Task: estimate the r2SCAN meta-GGA result for Zn<sub>3</sub>Ni<sub>2</sub> (P4/m).
Answer: magnetic moment 0.0 Bohr magnetons per atom

Q: What does rev-vdW-DF2 give for NaHTe (R3m)?
A: The magnetic moment is 0.0 Bohr magnetons per atom.